Sc3ZrBN3 in No. 221 by r²SCAN → shear modulus G 137 GPa, Young's modulus E 333 GPa